DFT results

Ni4PdAg3 (Fmmm); GGA-PBEsol; ΔHf 0.2 eV per atom
La-Pt-Au-Al compound LaPtAuAl₅ (Imm2); TM (remark: doubtful: it includes the strain energy of another functional's geometry); ΔHf -0.6 eV per atom
Fe-Co-Pd compound Fe₇Co₅Pd₂ (P4/mmm); r²SCAN (remark: doubtful: it includes the strain energy of another functional's geometry); ΔHf -0.1 eV per atom
titanium manganese antimonide (TiMn₂Sb) (Fm-3m); r²SCAN (remark: doubtful); ΔHf -0.2 eV per atom
spinel MgSc2Se4 (Fd-3m); r²SCAN; ΔHf -1.8 eV per atom
Ca-Ir-Zn compound Ca₂IrZn₆ (P-3m1); PET-OMat-S (machine-learned potential); ΔHf -0.3 eV per atom
La-Ir-Al compound La₂Ir₂Al₃ (C2/m); PET-OMAD-S (machine-learned potential); ΔHf -0.8 eV per atom
cesium lithium silver chloride (Cs₂LiAgCl₄) (P4mm); GGA-PBEsol; ΔHf -1.6 eV per atom
Cu2Sb2Se5 (C2/m), sheet, 1 layer; r²SCAN (remark: doubtful: it includes the strain energy of another functional's geometry); ΔHf -0.2 eV per atom
silver lead iodide (AgPbI₃) (Cmc2₁), nanosheet, 1 layer; rev-vdW-DF2; ΔHf -0.7 eV per atom
Zn2HgSe3 (P1); DFT-LDA (remark: doubtful: it includes the strain energy of another functional's geometry); ΔHf -0.4 eV per atom
Sn4Si4CGe7 (Cm); GGA-PBEsol; ΔHf 0.2 eV per atom
cesium molybdenum sulfide (CsMo₃S₃) (P6₃/m); r²SCAN+rVV10; ΔHf -1.0 eV per atom
lanthanum yttrium scandium oxide (La₂YScO₆) (P-6m2); HSE; ΔHf -3.4 eV per atom
ZrPtGe (Pnma); GGA-PBEsol; ΔHf -1.1 eV per atom
Sr₂Pd₃ZnAl₂Ga₂ (I2₁2₁2₁); PET-OMat-S (machine-learned potential); ΔHf -0.6 eV per atom